DFT results

When PuBaCsCl$_6$ (P$\bar{3}$1c, No. 163) is calculated with r²SCAN+rVV10, the distance to the next valence band of its spin is 0.00 eV and the distance to the valence top of the other spin is 2.64 eV.